Simulation summary

Crystal & Case & Theory & Remark & ¹⁷O quadrupole coupling C_Q (eQV_zz/h) [MHz] \\
\hline
amorphous InGaZnO$_{4}$ with a low mass density of 5.53 g cm⁻³ & O atom (bonded to 2 In and 2 Zn; 2.80 Å from the defect) at an O vacancy (charge 0; the missing O was bonded to 1 In, 1 Ga and 1 Zn; nearest metals Ga at 1.6 Å, In at 1.8 Å, Zn at 1.9 Å, Zn at 3.1 Å and Zn at 3.1 Å) & HSE06 on r2SCAN geometries & such values missed their lab check; a learned potential made the glass; includes a lasting rearrangement of the glass & 2.24 \\